{"formula": "Zr4C3N", "sg": "Pm-3m, no. 221", "xc": "r²SCAN", "incompressibility [GPa]": 241}
{"formula": "NbOF3", "sg": "Imm2, no. 44", "xc": "r2SCAN+rVV10", "volume per atom [Å^3/atom]": 12.8}
{"formula": "NaLi2BO3", "sg": "P2_1/m, no. 11", "xc": "r²SCAN", "density [g/cc]": 2.37, "E_coh [eV per atom]": 5.01, "measured": "NaLi2BO3 (P21/c): density 2.28 g/cm³ (single crystal, directly measured density)"}
{"formula": "Li8GeO6 (10-10) surface", "sg": "P6_3cm, no. 185", "xc": "r²SCAN", "remark": "on (10−10), C next to Li, H to O", "r2SCAN dissociative adsorption energy of CH4 (adjacent fragments) [eV]": 0.51}
{"formula": "MgBe4Se2S3", "sg": "C2, no. 5", "xc": "HSE06", "calculated band gap E_g [eV]": 3.84}
{"formula": "RbGa5", "sg": "Pmn2_1, no. 31", "xc": "r2SCAN+rVV10", "total magnetic moment per atom [μB per atom]": 0.00}
{"formula": "Ba3PbO", "sg": "Imma, no. 74", "xc": "r2SCAN+rVV10", "incompressibility [GPa]": 41}
{"formula": "SrIrO4", "sg": "P2_1/c, no. 14", "xc": "r²SCAN", "total magnetic moment per atom [μB per atom]": 0.00}
{"formula": "SiC2H3F3", "sg": "Pma2", "xc": "r2SCAN+rVV10", "E_ST (hole) [eV]": 0.73, "separation between the STH level and the top of the valence band [eV]": 1.83, "activation energy for hole hopping [eV]": 0.13}
{"formula": "vaterite CaCO3", "sg": "C2/c", "xc": "PBEsol, at the ground state's structure", "estimated E_C − E_5d(Ce³⁺) [eV]": 1.71}
{"formula": "WRe2I9 (100) surface", "sg": "P2_1/m, no. 11", "case": "slab: large", "xc": "the study of adsorption in HSE06 (starting from r2SCAN+rVV10's structures)", "E_ads of CO (HSE06) [eV]": -0.34}
{"formula": "K7In7Al2S16", "sg": "P1, no. 1", "xc": "HSE06", "calculated minimum direct band gap [eV]": 2.94}